Calculated properties

amorphous In-Ga-Zn-O (In:Ga:Zn = 2:1:3), O atom (bonded to 2 In and 2 Zn at 2.04 to 2.16 Å), defect-free, melt-quenched sample 5; HSE06 on r²SCAN geometries (remark: such values missed their lab check; a learned potential made the glass); ¹⁷O C_Q: 3.58 MHz
Eu-doped tetragonal (P42/nmc) ZrO<sub>2</sub> with Eu on 6.25% of cation sites and compensating vacancies on 1.56% of O sites, zero external stress, random alloy modelled by one Zr<sub>30</sub>Eu<sub>2</sub>O<sub>63</sub> SQS; r²SCAN+rVV10 (remark: not checked against measurements); shortest axis of the pseudocubic unit cell: 5.104 Å; second-longest pseudocubic lattice parameter: 5.113 Å; max(a<sub>pc</sub>, b<sub>pc</sub>, c<sub>pc</sub>): 5.189 Å
gaseous SiS, name: silicon monosulfide; G0W0@ωB97X-D3(BJ)//ωB97X-D3(BJ) (remark: not checked against measurements); electron binding energy of occupied level 3, numbered downward from the highest with degenerate levels taken together: 21.9 eV
bare Si0.5Ge0.5(100), with buckled dimers (p(2×2)), O atom (bonded to C, and to Si of the surface) of intact adsorbed acetylacetone (enol), coverage 0.82 per nm²; PBEsol ΔSCF on r²SCAN+rVV10 geometries (remark: not checked against measurements; one random arrangement of the alloy); O 1s core-electron binding energy (CEBE) shift referenced to O attached to C in an isolated Hacac molecule: -0.46 eV
rutile GeO2 (space group P42/mnm), S on O's site next to a vacancy of O, in the lowest form on its migration path; DFT-r2SCAN (remark: a rival form or path lies close; not checked against measurements); P<sub>min</sub> (q = +2, E<sub>F</sub> at VBM), lowest principal value of the elastic dipole tensor P<sub>ij</sub> (P > 0 for expansion): 17.8 eV; intermediate principal value of the elastic dipole tensor (positive = expansive) for charge state +2, Fermi level at the VBM: 22.7 eV; maximum principal elastic dipole, charge +2, E<sub>F</sub> − E<sub>VBM</sub> = 0 (positive for expansion): 30.5 eV
monoclinic ZrO<sub>2</sub>, yttrium at the zirconium position adjacent to nitrogen at the oxygen position, charge -1, spin 1/2, on the O site with 4 Zr at a mean 2.21 Å, about C1 symmetry, nucleus: Y with 6 O at 2.15 to 2.34 Å and 1 N at 2.46 Å, part of the defect, 2.46 Å from the atom with the most spin; DFT-HSE06 (remark: this charge is never the stable one); Voronoi atomic spin population ρ: 0.032 electrons; s-orbital spin population in the atom's PAW sphere: 0.002 electrons; l = 1 component of the spin population in the atom's PAW sphere: 0.026 electrons; integrated d spin density inside the atomic PAW sphere: 0.029 electrons; atomic f spin population ρ<sub>f</sub> (PAW sphere): 0.007 electrons
N_O centre near the interface of Al<sub>2</sub>O<sub>3</sub>-capped Al<sub>0.25</sub>Ga<sub>0.75</sub>N(0001), amorphous Al<sub>2</sub>O<sub>3</sub> on Al<sub>0.25</sub>Ga<sub>0.75</sub>N(0001) (Ga face), interface no. 1, 2.8 Å from the interface into the Al<sub>2</sub>O<sub>3</sub>, site with 4 Al nearest neighbours; DFT-HSE06 (remark: one site in one model; shallow levels aren't counted; includes a wider rearrangement of the stack; a more oxidized form may be more stable; its depth differs with its charge); stable charge state at the VBM of Al<sub>0.25</sub>Ga<sub>0.75</sub>N: 3 e; q (E<sub>F</sub> at Al<sub>0.25</sub>Ga<sub>0.75</sub>N CBM): -1 e
free-standing rs-AlN(110) (bulk space group Fm-3m, thickness of 10 cation layers), 2×2 supercell, 5 H<sub>2</sub>O adsorbed on each surface per 46 Å² cell; LDA on r²SCAN+rVV10 geometries (remark: not checked against measurements; some molecules are loosely bound and turn easily; sensitive to the arrangement of H); unsigned vacuum potential jump ΔV<sub>vac</sub> between opposite faces: 0.00 eV
Ir impurity at the Sigma 3 (112) symmetric tilt boundary about [1-10] in bcc Mo, Mo substitutional site, 1.4 Å off the boundary plane, 1 solute/0.73 nm²; DFT-r2SCAN (remark: this method missed its lab check); solute segregation energy, referenced to a substitutional site in bulk Mo (negative values favour segregation): -0.57 eV
alpha-SnO, hydrogen interstitial adjacent to nitrogen at the oxygen position, charge 0, C1 but nearly Cs symmetry, local vibrational mode: the highest of 4, mainly a stretch of N-H; DFT-r2SCAN; Δω<sub>harm</sub> (H→D at the defect): -889.2 cm-1; harmonic frequency ratio r = ω(H)/ω(D) for deuterium substitution of the defect's hydrogen: 1.369; isotopic shift in harmonic frequency on replacing the defect's ¹⁴N with ¹⁵N: -7.2 cm-1
the gas-phase dissociative electron attachment e⁻ + TiF3(NMe2) → TiF3⁻ + NMe2; CCSD(T)//ωB97X-D3(BJ) (remark: not checked against measurements; some of this molecule's thresholds have a large triples correction; spin-contaminated); 0 K thermochemical limit for the reaction: 2.40 eV
protonolysis reaction SiHCl<sub>2</sub>NH<sub>2</sub>(g) + NH<sub>3</sub>(g) → SiHCl(NH<sub>2</sub>)<sub>2</sub>(g) + HCl(g); ωB97X-D3(BJ); length of the reacting Si–Cl bond in the first reactant: 2.05 Å; MBO of the reacting Si–Cl bond in reactant 1: 1.16; Hirshfeld charge of Si in the first reactant: 0.39 e; length of the reacting H–N bond in the second reactant: 1.01 Å; second-reactant Mayer bond order for the H–N bond that undergoes reaction: 1.00
amorphous HfO<sub>2</sub> bearing 6.7 fluorine atoms per square nanometer, surface Hf atom (bonded to 3 O and 3 F, and to S of the adsorbate; 2.7 Å below the adsorbate-free surface's top heavy atom) beside intact adsorbed EtSH, coverage 0.84 × 10¹⁴ cm⁻²; r²SCAN ΔSCF on r²SCAN+rVV10 geometries (remark: its lab check passed, but had no case like this; one small patch, and a learned potential made the glass; the surface is metastable, as it has a lower form; less sure for a transition metal in a compound); E<sub>B</sub>(Hf 4f7/2) − E<sub>B</sub>(substrate Hf 4f7/2): 0.62 eV; ΔBE_initial(Hf 4f7/2) vs. substrate peak: 0.53 eV; relaxation contribution to the Hf 4f7/2 chemical shift with respect to the substrate peak: 0.09 eV
intermediate of the gas-phase ligand exchange TiCpCl3 + Al(CH3)3 → Ti(CH3)Cl3 + Al(CH3)2Cp, singlet spin state, old bonds retained alongside the new; ωB97X-D3(BJ); r(Al–C) for the bond made in the reaction: 2.06 Å; aluminum-carbon bond order from Mayer analysis for the bond that the reaction forms: 1.00
bare Ru(0001) surface, band of the antisymmetric deformation of CH3 bonded to Al (2 modes per cell) at the reacting site before the step AlMe2* → AlMe* + Me* (earlier: AlMe3 monomer dissociates at its bond to Me), 1.0 nm² per periodic cell; DFT-PBEsol (remark: such values missed their lab check in r2SCAN+rVV10; one Me had left the Al atom beforehand, which the equation doesn't show; other bonds also changed, which the equation doesn't show); mean harmonic wavenumber weighted by IR intensity: 1364 cm-1
(101)-oriented alpha-cristobalite SiO<sub>2</sub> with 4.9 Q3 Si-OH surface sites per nm², gain peak (mostly the O-H stretch of OH bonded to Hf and Si) in the infrared difference spectrum (after less before, reacting groups only, field normal to the surface, 20 cm-1 line width) of the step O-Hf(NEtMe)(OH)2* + H2O → O-Hf(OH)3* + HNEtMe (earlier: Hf(NEtMe)4 binds at O-H and loses NEtMe as HNEtMe, then H2O replaces the grafted group's NEtMe with OH, releasing HNEtMe (twice)), 1.6 nm² per periodic cell; r²SCAN+rVV10 (remark: not checked against measurements; the product may have lower forms); IR band strength gained per cell, quoted for a single line with the same peak height: 13 km/mol
first intermediate in the aqueous cleavage of the Si-H bond of Si-H at a corner of a ten-atom cage cut from silicon and capped with H, as on a (111) face (a cluster model of silicon) by NH2O⁻, 3 further explicit waters, etchant at 1 mol/L, associative path; at this point: adduct; ωB97M-V/SMD//B3LYP-D4; Wiberg bond order (WBO) of the silicon–hydrogen bond to the leaving group: 0.88; partial charge on the central Si from IAO population analysis: 0.37 e; IAO partial charge of the leaving hydrogen atom: -0.15 e; WBI(Si–O, new bond): 0.37
zinc blende SiC, gallium at the carbon position, defect charge +1, spin moment 2 μ<sub>B</sub>, concentration 1·10²⁰ cm⁻³, RTA solution at T = 300 K, neglecting scattering by free electrons and holes; HSE06 (partly with r²SCAN force constants) + T-matrix and Boltzmann transport (remark: the same calculation in r2SCAN missed its lab check on dopants that give free carriers; the defect's scattering is probably a little low; leaves out scattering by the defect's spin or reorientation; may not be converged in the phonon mesh; rough, as its electronic state depends on the k-points); vibrational frequency below which modes carry 50% of the phonon heat flux: 1.9 THz; phonon mean free path at 50% cumulative thermal conductivity: 3000 nm
TaN (space group Fm-3m), substrate-free layer, 3.08 nm thick, parallel to the (100) plane, conduction along [011] at 300 K, 14 atomic planes thick; PBEsol on rescaled r²SCAN geometries (remark: not checked against measurements; partly reconstructed from the ideal cut); ballistic conductance per unit width G/W: 60.0 G₀/nm; ballistic conductance per unit cross-sectional area: 1.52 ×10¹⁵ S/m²; ballistic conductance per unit area normalised by its bulk value: 0.911; σ/σ<sub>bulk</sub> (same constant τ): 0.761
amorphous In-Ga-Zn-O (In:Ga:Zn = 10:1:1), Ga atom (bonded to 4 O; 3.82 Å from the defect) at an O vacancy with one H 2.3 Å away (charge -1; as H on metal; the missing O was bonded to 3 In; the metals nearest to the vacant site are In at 1.5 Å, In at 1.9 Å, In at 2.3 Å, In at 3.1 Å and In at 3.5 Å); HSE06 on r²SCAN geometries (remark: such values missed their lab check; a learned potential made the glass; it may ionize in a larger cell; metals trap two of the electrons, and in HSE06 such forms are almost never as stable as charge +1); ⁷¹Ga quadrupole coupling C_Q (eQV_zz/h): 14.2 MHz
monoclinic P21/c Hf<sub>0.5</sub>Zr<sub>0.5</sub>O<sub>2</sub> with 3.12% cation-site Ba doping and 1.56% of O sites vacant for charge compensation, in-plane cell vectors of the polar phase's (001) plane scaled by -1% biaxial strain, own orientation of lowest energy, one special quasi-random Zr<sub>16</sub>Hf<sub>15</sub>BaO<sub>63</sub> cell; DFT (LDA) (remark: not checked against measurements); energy relative to the polar orthorhombic Pca2_1 film: -19.5 meV per formula unit
interstitial O in amorphous Ga-Zn oxide (Ga:Zn = 5:1), mean over sites; DFT-HSE06 (remark: a learned potential made the glass; not checked against measurements, and a related check on crystals missed; the RPA puts such levels lower in energy); E<sub>CBM</sub> - E(0/2−): 1.69 eV
CH<sub>3</sub>C(CH)OH adsorbed on the Al/Ru-terminated RuAl(110) surface; optB88-vdW//rev-vdW-DF2 (remark: the same calculation in rev-vdW-DF2 missed its lab check); E<sub>form</sub> (ref. CH<sub>4</sub>(g), H<sub>2</sub>O(g), H<sub>2</sub>(g)): 2.22 eV
NiSi<sub>2</sub> (space group Fm-3m), lithium at the silicon position, chemical potentials bounded by the elemental phases or spontaneous vacancy formation, competing compounds not considered; DFT-r2SCAN (remark: not checked against measurements; may not be converged with the cell's size); solution energy of Li under Ni-rich conditions, relative to bulk Li: -1.39 eV; solution energy of Li under Si-rich conditions, relative to bulk Li: -1.22 eV
bare TiN(100), ordered monolayer of the carboxylic acid C8H8O2 (R-COOH → RCOO* + ½ H2, R = benzyl), 3.74 molecules per nm², 1 per cell; rev-vdW-DF2 (remark: this kind of calculation missed its lab check; such tilts were far too large); off-normal tilt of the molecular chains: 53 degrees
the reaction CH3CO* → CH3C* + O* on Ir(100); harmonic transition-state theory on r²SCAN+rVV10//rev-vdW-DF2 (remark: the same calculation in rev-vdW-DF2 missed its lab check on barriers); log₁₀ of the forward rate constant k<sub>f</sub> (s⁻¹) at 200 °C: 7.0; log₁₀ of the forward rate constant k<sub>f</sub> (s⁻¹) at 300 °C: 8.0; log₁₀ of the forward rate constant k<sub>f</sub> (s⁻¹) at 400 °C: 8.8; log10 k<sub>b</sub> (s⁻¹ per site, unit coverages) at 300 °C: 5.5
ionization of the monoanion [AsO<sub>2</sub>(H<sub>3</sub>SiO<sub>4</sub>)(OH)]⁻ to the dianion [AsO<sub>3</sub>(H<sub>3</sub>SiO<sub>4</sub>)]²⁻ and H⁺ in aqueous media, ligand, in any protonation state: silicate; DLPNO-CCSD(T)/CBS//B3LYP-D4 plus ωB97M-V/SMD solvation with no outer waters and a literature proton hydration energy (remark: the same calculation in ωB97M-V/SMD missed its lab check; the method's mean absolute error on like measurements is 4.4 log units); acid ionization constant (pK_a) at 25 °C: 13.0
GaAs, arsenic-site vacancy adjacent to zinc at the gallium position, charge -1, spin 1/2, about Cs symmetry, nucleus: As with 4 Ga at 2.44 to 2.52 Å, 5.96 Å from the atom with the most spin, mean of 2 alike; DD-PBE0 on HSE06 geometries (remark: this charge is never the stable one; the isotropic part lacks core polarization); ⁷⁵As isotropic hyperfine coupling constant a<sub>iso</sub>: 117 MHz; b(⁷⁵As) (anisotropic hf term, A∥ = a + 2b): 6.92 MHz
self-trapped holes (a peroxide at charge +2) in amorphous InGaZnO4 (cooled at 270 K/ps), on atoms within a few Å of an O site at the top of the valence band, originally bonded to Zn at 1.94 Å, Zn at 1.99 Å, Zn at 2.00 Å, In at 2.22 Å, Fermi level at the conduction band minimum, against the perfect film; DFT-HSE06 (remark: a learned potential made the glass; not checked against measurements, and a related check on crystals missed; a single hole may be bound too weakly; one site in one model; includes a lasting rearrangement of the glass); ΔE<sub>f</sub> (charge +1): 1.57 eV
a Si dangling bond (backed by three Si) near the interface of Al2O3 on Si(001), 0.9 Å into the Si from interface 1, the upper (001) face of Si against Al2O3, total charge 0, reaction: Si-H → bare Si + H on a nearby anion; DFT-HSE06 (remark: one path at one site in one model; this method missed its lab check); E<sub>a</sub>,fwd: 0.68 eV
Aurivillius-phase SrBi<sub>2</sub>Ta<sub>2</sub>O<sub>9</sub> (space group Cmc2<sub>1</sub>), palladium interstitial; DD-RSH-CAM (remark: a lower state may be missing; less sure for a partly filled d or f shell; this method missed its lab check); E(4+/2+) - E<sub>VBM</sub>: 1.40 eV; E<sub>CBM</sub> - E(4+/2+): 3.04 eV; E(2+/+) - E<sub>VBM</sub>: 2.64 eV; E<sub>CBM</sub> - E(2+/+): 1.79 eV; E(+/0) - E<sub>VBM</sub>: 3.29 eV; E<sub>CBM</sub> - E(+/0): 1.14 eV
amorphous In-Ga oxide (In:Ga = 1:1), O atom (bonded to 2 In and 1 Ga; 2.96 Å from the defect) (the lower in coupling of 2 such) at interstitial H (charge -1; as H on metal; nearest metals In at 1.8 Å, In at 2.0 Å, Ga at 3.1 Å, Ga at 3.5 Å and Ga at 3.7 Å); HSE06 on r²SCAN geometries (remark: such values missed their lab check; a learned potential made the glass; usually not the lowest form at this charge; the sign means little, as η is near 1); ¹⁷O C_Q: 3.01 MHz